Calculated properties

In3Y4Fe2 (space group P2/m)
functional: DFT-r2SCAN
d_avg (In site to first-shell neighbours): 3.422 Å

diindium trioxide (space group C2/m)
functional: DFT-PBEsol
d_avg (In site to first-shell neighbours): 2.257 Å

CoIn2Si2 (space group C2/m)
functional: DFT-r2SCAN
d_avg (In site to first-shell neighbours): 3.016 Å

GaIn3N2Sb2 (space group Pm)
functional: rev-vdW-DF2
d_avg (In site to first-shell neighbours): 2.213 Å

Ga6InN2As5 (space group Cm)
functional: DFT-r2SCAN
d_avg (In site to first-shell neighbours): 2.187 Å